Calculated properties

Calculations on Fe2Ni3Al3 (space group Amm2) with HISS (remark: doubtful: it includes the strain energy of another functional's geometry) yield a mixing energy relative to Fe5Al3 and Ni5Al3 in the Cmmm structure of -138.9 meV per atom.